the Pt-Cu-Ag compound PtCu3Ag2 (space group P-3m1) was studied in DFT-PBEsol, where its lowest optical phonon at the zone centre (negative if imaginary) equals 44.15 cm⁻¹.